## Al1 In5 P4 Sb2 [No. 8]
GGA-PBEsol results
formation enthalpy: -0.15 eV atom⁻¹

## Cu6 Ni5 [No. 12]
GGA-PBEsol results
formation enthalpy: 0.02 eV atom⁻¹

## Cd1 Pb2 Se3 [No. 164]
HSE06 hybrid DFT results
formation enthalpy: -0.60 eV atom⁻¹

## Cu2 Fe1 Ni1 Zr8 [No. 89]
HSE06 hybrid DFT results
formation enthalpy: 0.02 eV atom⁻¹

## PdPt2Zn2O8 [C2]
GGA-PBEsol results
formation enthalpy: -0.81 eV atom⁻¹

## Nb1 Ru5 Ti4 [No. 123]
r2SCAN+SOC results
remark: doubtful: it includes the strain energy of another functional's geometry
formation enthalpy: -0.73 eV atom⁻¹

## ZrPtSe2Te2 [Cm]
HSE06+D3(BJ) results
remark: doubtful: it includes the strain energy of another functional's geometry
formation enthalpy: -0.82 eV atom⁻¹

## C1 Ga1 Nb1 Ti1 [No. 187]
PET-OMAD-S (machine-learned potential) results
formation enthalpy: -0.74 eV atom⁻¹

## In2 Rh2 Sn1 [No. 164]
r2SCAN+SOC results
remark: doubtful: it includes the strain energy of another functional's geometry
formation enthalpy: -0.47 eV atom⁻¹

## CaNiSi3 [I4mm]
BEEF-vdW results
remark: doubtful: it includes the strain energy of another functional's geometry
formation enthalpy: -0.43 eV atom⁻¹

## Ag2 Al2 Sr1 [No. 139]
SCAN+rVV10 results
remark: doubtful: it includes the strain energy of another functional's geometry
formation enthalpy: -0.33 eV atom⁻¹

## lacunar spinel V₄GeSe₈
r2SCAN meta-GGA results
remark: doubtful: it includes the strain energy of another functional's geometry
formation enthalpy: -0.80 eV atom⁻¹

## Ta2AgPd3Cu2 [I4/mmm]
GGA-PBEsol results
formation enthalpy: -0.16 eV atom⁻¹

## Co2 Ni2 Ta3 Zr5 [No. 8]
SOGGA11 results
remark: doubtful: it includes the strain energy of another functional's geometry
formation enthalpy: -0.24 eV atom⁻¹

## N1 Rh1 Zr3 [No. 63]
PET-MAD-S 1.6 (machine-learned potential) results
formation enthalpy: -1.23 eV atom⁻¹

## Bi1 O6 Sc1 Sr2 [No. 14]
GGA-PBEsol results
formation enthalpy: -2.53 eV atom⁻¹

## Co1 Fe1 Mn1 Pd8 [No. 8]
r2SCAN meta-GGA results
remark: doubtful: it includes the strain energy of another functional's geometry
formation enthalpy: -0.19 eV atom⁻¹

## C3 La2 Mo1 W1 [No. 8]
GGA-PBEsol results
formation enthalpy: -0.22 eV atom⁻¹

## Cu1 Mg1 Se4 Zn2 [No. 121]
PET-OMat-S (machine-learned potential) results
formation enthalpy: -0.64 eV atom⁻¹

## C7 Mo3 Nb2 W2 [No. 156]
SG4 results
remark: doubtful: it includes the strain energy of another functional's geometry
formation enthalpy: -0.22 eV atom⁻¹

## MgPtSn [P-62m]
DFT-LDA results
remark: doubtful: it includes the strain energy of another functional's geometry
formation enthalpy: -0.64 eV atom⁻¹

## Bi1 Cs3 Cu1 Rb2 Sb1 [No. 160]
HSE06 hybrid DFT results
formation enthalpy: -0.40 eV atom⁻¹

## lanthanum tantalate [No. 88]
rSCAN results
remark: doubtful: it includes the strain energy of another functional's geometry
formation enthalpy: -3.56 eV atom⁻¹

## B2 Pt5 [No. 15]
GGA-PBEsol results
formation enthalpy: -0.20 eV atom⁻¹